Ru2Si in P-62m, on the lattice of Pd2Si
functional: HSE06
theoretical band gap: 0.00 eV

CoNi2Zn3 in P4/mmm
functional: HSE06
theoretical band gap: 0.00 eV

antimony trioxide in P21/c, -1.2% biaxial strain in the (010) plane
functional: evGW0@r²SCAN
theoretical band gap: 3.51 eV
expt.: unstrained Sb2O3 (senarmontite, Fd-3m): band gap 4.2 eV

LaAlSeS in Pm, +1.6% biaxial strain in the (001) plane
functional: HISS
theoretical band gap: 1.04 eV

LaCoNiAs2 in I-4m2, -1% uniaxial strain along [001]
functional: PBEsol
theoretical band gap: 0.00 eV

ScKF4 in P4/mmm
functional: WC
theoretical band gap: 5.10 eV

calcium orthostannate in Pbam
functional: MN15-L
theoretical band gap: 3.41 eV
expt.: band gap 5.05 eV

CaLaIn4 in Imm2
functional: vdW-DF-C09
theoretical band gap: 0.00 eV

TiPt2S2Se4 in P3m1, -0.5% biaxial strain in the (0001) plane
functional: r²SCAN-L
theoretical band gap: 0.00 eV

Mo3Ge4Si2 in C222
functional: AM05
theoretical band gap: 0.00 eV

AgMn2InTe4 in I-42m
functional: HSE06
theoretical band gap: 2.07 eV

CaTa2O6 in P-31m
functional: N12-SX
theoretical band gap: 5.99 eV
expt.: CaTa2O6 (phase not stated): band gap 4.0 eV

SrCa4CdS6 in C2/m
functional: HSE06
theoretical band gap: 3.70 eV

NaIBr6 in R-3
functional: HSE06
theoretical band gap: 2.74 eV

LaZrCo2Si2 in P-3m1, -1% biaxial strain in the (0001) plane
functional: HSE12s+SOC
theoretical band gap: 0.00 eV

greenockite (cadmium sulfide)
functional: HSE06
theoretical band gap: 2.21 eV
expt.: band gap 2.4 eV (bulk)

C54 titanium digermanide, -1.5% uniaxial strain along [001]
functional: HSE06
theoretical band gap: 0.00 eV
expt.: unstrained TiGe2 (Fddd): band gap 0 eV (metallic, no gap)

Rb4HCl3 in Cmmm, at 4 GPa
functional: HSE06
theoretical band gap: 5.30 eV

TaZn3 in P-6m2, on the lattice of TaAu3
functional: HSE06
theoretical band gap: 0.00 eV

HfSeS in P-3m1, 4 + 4 superlattice
functional: CAM-B3LYP
remark: doubtful: differences from other cells or methods may come from unequal k-meshes, smearings or other settings
theoretical band gap: 3.76 eV

Cs2BaCa2Se4 in C2/m
functional: DD-r²SCANH
theoretical band gap: 3.91 eV

Ti4C in Pm-3m
functional: LDA
theoretical band gap: 0.00 eV

Mg2HgZn5S8 in P3m1
functional: GW (G0W0 from PBEsol)
theoretical band gap: 2.02 eV

Cs2SnZn2Te4 in C2/m
functional: HSE06
theoretical band gap: 1.01 eV